Computed values

- Si₂Cl₆ adsorbed on Si-terminated CoSi₂(111) precovered with 0.7 iPr-dad per nm², 1.49 nm² cell, iPr-dad: 1,4-diisopropyl-1,4-diazabutadiene: r2SCAN+rVV10//rev-vdW-DF2 (remark: the same calculation in rev-vdW-DF2 missed its lab check on clean surfaces) adsorption energy (negative if bound) -0.70 eV
- PH₃/β-Si₃N₄(0001) with 6.0 Cl nm⁻² and 6.0 NH nm⁻², coverage 0.67 × 10¹⁴ cm⁻², molecular state: RPBE-D3//r2SCAN+rVV10 (remark: not checked against measurements) adsorption energy (negative if bound) -0.16 eV
- Sc(Me-amd)Cp2 adsorbed on Al/Sc-terminated Al3Sc(111) precovered with 2.0 Me-amd per nm², 2.03 nm² cell, Me-amd: N,N'-dimethylacetamidinate: RPBE//rev-vdW-DF2 (remark: the same calculation in rev-vdW-DF2 missed its lab check on clean surfaces) adsorption energy (negative if bound) 0.63 eV
- NH₂ on fluorinated anatase TiO₂(001) (4.7 terminal F/nm²), coverage 0.78 × 10¹⁴ cm⁻², molecular state: RPBE-D3//r2SCAN+rVV10 (remark: not checked against measurements; the real surface's reconstruction is left out) adsorption energy (negative if bound) -0.78 eV
- SiH3CH3 adsorbed on Si-terminated tetragonal MoSi2(112) precovered with 6.5 CH3 per nm², 1.24 nm² cell: RPBE//rev-vdW-DF2 (remark: the same calculation in rev-vdW-DF2 missed its lab check on clean surfaces; the surface itself rearranges; the layer rearranges into a lower form than its reference; may include a further rebuilding of the surface) adsorption energy (negative if bound) 0.14 eV, change in adsorption energy from the clean surface (positive if weaker) 0.00 eV
- MoCp2Cl2 adsorbed on Mo(110) precovered with 11.4 Si per nm², supercell area of 1.75 nm²: optB88-vdW//rev-vdW-DF2 (remark: the same calculation in rev-vdW-DF2 missed its lab check on clean surfaces; the surface itself rearranges) adsorption energy (negative if bound) -1.25 eV
- CH3CH2I adsorbed on Ru(0001) precovered with 2.5 acac per nm², 1.59 nm² cell, acac: acetylacetonate: rev-vdW-DF2 (remark: this method missed its lab check on clean surfaces) adsorption energy (negative if bound) -1.61 eV
- AlCl₃ on Al/Ni-terminated NiAl(110) + 1.2 iPr-amd/nm² precoverage, 1.64 nm² cell, iPr-amd: N,N'-diisopropylacetamidinate: r2SCAN+rVV10//rev-vdW-DF2 (remark: the same calculation in rev-vdW-DF2 missed its lab check on clean surfaces) adsorption energy (negative if bound) -1.89 eV